Calculated properties

[GGA-PBEsol] Ge2Si2TiW in C2, No. 5, (100) facet, 8.3 Å thick: E_surf = 1.74 J/m2
[GGA-PBEsol] ordered AlAs0.2Sb0.8 in R3m, No. 160, (11-20) facet, 8.6 Å thick: E_surf = 0.61 J/m2